Simulation summary

Crystal & Symmetry & Theory & Result \\
\hline
LiPaTiO5 & C2/c & r2SCAN with spin–orbit coupling & valence spin splitting 0.00 meV; valence spin splitting coefficient α 0.00 eV Å; conduction spin splitting 0.00 meV; conduction spin splitting coefficient α 0.00 eV Å \\
RbKTl2I4 & P2/m & r2SCAN with spin–orbit coupling & valence spin splitting 0.00 meV; valence spin splitting coefficient α 0.00 eV Å; conduction spin splitting 0.00 meV; conduction spin splitting coefficient α 0.00 eV Å \\
Se2S & C2, #5 & r2SCAN with spin–orbit coupling & valence spin splitting 39 meV; valence spin splitting coefficient α 0.25 eV Å; conduction spin splitting 6 meV \\
CaMg3Si3O10 & P-1, #2 & r2SCAN with spin–orbit coupling & valence spin splitting 0.00 meV; valence spin splitting coefficient α 0.00 eV Å; conduction spin splitting 0.00 meV; conduction spin splitting coefficient α 0.00 eV Å \\
RbTlS & Pnma & r2SCAN with spin–orbit coupling & valence spin splitting 0.00 meV; valence spin splitting coefficient α 0.00 eV Å; conduction spin splitting 0.00 meV; conduction spin splitting coefficient α 0.00 eV Å \\
La3AgGeTe7 & P6_3, #173 & r2SCAN with spin–orbit coupling & valence spin splitting 10 meV; valence spin splitting coefficient α 0.23 eV Å; conduction spin splitting 15 meV \\
Be4B6O12Se & I-43m, #217 & r2SCAN with spin–orbit coupling & valence spin splitting 0.00 meV; conduction spin splitting 0.00 meV \\
Y2O3 & P2_1/m, #11 & r2SCAN with spin–orbit coupling & valence spin splitting 0.00 meV; valence spin splitting coefficient α 0.00 eV Å; conduction spin splitting 0.00 meV; conduction spin splitting coefficient α 0.00 eV Å \\